Calculations on PtPd4Cu4 (I4/mmm) with DFT-PBEsol yield a DOS near E_F (about ±0.4 eV) of 0.978 states/eV per atom. Calculations on Pb_In (site 2 of 2) in CaIn2SnTe4 (P2/m) (substituted fraction x = 1/8) with DFT-HSE06 yield a DOS near E_F (about ±0.4 eV) of 0.342 states/eV per atom. With DFT-r2SCAN, we obtain for Mg_Cu in Cu2GeS2Se (Imm2) (substituted fraction x = 1/10) a DOS near E_F (about ±0.4 eV) of 0.107 states/eV per atom. Calculations on In substituting for Ga in Nb6PdGa (Pm-3) (1 in 4) with DFT-r2SCAN yield a DOS near E_F (about ±0.4 eV) of 1.133 states/eV per atom. Calculations on Vac_P⁰ (next to 3 B) in InB4P5 (Cm) (supercell of 30 atoms) with SG4 yield a DOS near E_F (about ±0.4 eV) of 0.119 states/eV per atom. Calculations on a neutral C vacancy (next to 3 Hf and 3 Ta) in Hf3Ta4NbC8 (P2/m) (32-atom cell) with BEEF-vdW yield a DOS near E_F (about ±0.4 eV) of 0.311 states/eV per atom. Calculations on In2BiSe4 (Imma) with DFT (LDA) yield a DOS near E_F (about ±0.4 eV) of 0.252 states/eV per atom. Calculations on O_i⁰ in In4BSb5 (Cm) (supercell of 30 atoms) with DFT-PBEsol yield a DOS near E_F (about ±0.4 eV) of 0.045 states/eV per atom. Calculations on Sr_U in UCu2Si2 (I4/mmm) (substituted fraction x = 1/5) with DFT-PBEsol yield a DOS near E_F (about ±0.4 eV) of 1.134 states/eV per atom, a spin polarisation near the Fermi level of 69.21 %, a total spin magnetic moment of the cell of 8.8 Bohr magnetons and a largest atomic spin magnetic moment of 1.903 Bohr magnetons. With DFT-r2SCAN, we obtain for Cu_Ru⁰ in RuCuAl4 (P4/mmm) (supercell of 24 atoms) a DOS near E_F (about ±0.4 eV) of 0.408 states/eV per atom. Calculations on Mo5Ag (C2/m) with DFT-r2SCAN yield a DOS near E_F (about ±0.4 eV) of 0.633 states/eV per atom. With DFT-r2SCAN, we obtain for Ge_Ga⁰ in LaZn2GaGe (P4/nmm) (supercell of 40 atoms) a DOS near E_F (about ±0.4 eV) of 0.238 states/eV per atom. Calculations on Au substituting for Ag (next to 1 Ag, 1 In and 7 La) in La3Ag3In (P-1) (1 in 12) with DFT-r2SCAN yield a DOS near E_F (about ±0.4 eV) of 0.987 states/eV per atom. Calculations on Pb_Ge in Cu2GeTe3 (Cc) (substituted fraction x = 1/6) with DFT-r2SCAN yield a DOS near E_F (about ±0.4 eV) of 0.252 states/eV per atom. With optB88-vdW, we obtain for Vac_Mg⁰ (4-fold site) in Mg5Zn4Al4 (P-1) (supercell of 26 atoms) a DOS near E_F (about ±0.4 eV) of 0.377 states/eV per atom. Calculations on a neutral Ag vacancy (11-fold site) in SrMgAg5 (I-4m2) (28-atom cell) with DFT-PBEsol yield a DOS near E_F (about ±0.4 eV) of 0.375 states/eV per atom.